| formula | symmetry | case | method | formation energy ΔE_f with the Fermi level at the center of the bandgap [eV] |
|---|---|---|---|---|
| Ba2GaGeN | No. 11 | H at an interstitial site (H_{i}), optimal growth conditions for forming the defect | r2SCAN+rVV10 with HSE06 band edges | 0.39 |